Task: estimate the DD-r2SCANH result for CdZn$_5$SSe$_5$ (P3m1, no. 156).
Answer: calculated widest DOS gap near the Fermi level E$_F$ 2.778 eV and calculated HOMO-LUMO gap 2.778 eV

Q: What does r²SCAN give for Sb substituting for Te (site 1 of 4) in WSTe (P1) (1 in 8)?
A: The calculated widest DOS gap near the Fermi level E$_F$ is 0.582 eV and the calculated HOMO-LUMO gap is 0.000 eV.